monoclinic BaRuO4 (P21/c), (011) surface, O-terminated, with O and BaRu beneath, from the bulk band edges; r2SCAN meta-GGA; conduction band minimum below the vacuum level 4.07 eV
tetragonal Cs3ZnH5 (I4/mcm), v_{Cs} center, site 8h at 0.18 0.68 0; r²SCAN with HSE06 band edges (remark: further charges may be stable); zero-phonon line for electron capture in charge state 0 3.08 eV; Franck–Condon relaxation energy on electron trapping by the 0 charge state 0.43 eV; average phonon energy for electron capture in charge state 0 67 meV; classical electron capture barrier ΔEb (initial charge 0) 4.10 eV; PL peak position for radiative electron capture by the 0 charge state 2.65 eV; 300 K emission peak width (FWHM) for capture of a CBM electron by the 0 charge state 0.43 eV